[DFT (PBEsol)] Mg2STe (space group P3m1): V/N = 27.5 Å^3/atom
[DFT (PBEsol)] ZnInSn (space group P4/nmm, tetragonal), on the lattice of ZnInGa: theoretical E_g = 0.00 eV
[r2SCAN+rVV10] bismuth tribromide (BiBr₃) (space group C2/m, monoclinic), -0.5% biaxial strain in the (001) plane: first-shell Bi bond distance (max.) = 2.877 Å, (001) out-of-plane strain = 0.300 %
[AM05] CaSc3 (space group P-6m2): V/N = 26.9 Å^3/atom
[PBEsol+D3(BJ)] Cd₂SSe (space group R3m, rhombohedral), +3% biaxial strain in the (0001) plane, other dimensions held: theoretical lowest direct bandgap = 0.610 eV
[r2SCAN meta-GGA] Ba2N2F (space group C2/c), -2% biaxial strain in the (001) plane: V/N = 19.3 Å^3/atom
[HSE06 hybrid DFT] Pd2PtAl (space group P4/mmm): single-crystal elastic constant C13 = 174.8 GPa, single-crystal elastic constant C33 = 237.1 GPa, single-crystal elastic constant C44 = 92.78 GPa, Poisson's ratio (Hill) = 0.357, longitudinal sound velocity v_l (polycrystalline) = 4.697 km/s, shear sound speed (polycrystalline) = 2.217 km/s
[r2SCAN meta-GGA] Zr₄InGeN₂ (space group P-6m2, hexagonal): intrinsic resistivity at 300 K = 37.7 μΩ-cm
[MACE-MPA-0 (machine-learned potential)] Sc₂NiIn (space group P4/mmm, tetragonal): V/N = 19.2 Å^3/atom
[PET-OMat-S (machine-learned potential)] MgZnSn₂Sb₄ (space group I-4, tetragonal), at 4.5 GPa: frequency of the lowest Γ-point optical mode (negative values denote imaginary frequencies) = 22.55 1/cm
[WC] Ag₃AuAl₄ (space group P4/mmm, tetragonal): DOS within ~0.2 eV of E_F = 0.263 states/eV per atom
[r2SCAN meta-GGA] BaAgZn₂Ga (space group Imm2, orthorhombic), at 3 GPa: length of lattice vector a = 4.612 Å, b lattice parameter = 4.676 Å, c = 9.963 Å, mass density = 6.890 g/cc, mean NN distance = 2.734 Å, shortest Ag–X distance (X in the first shell) = 2.619 Å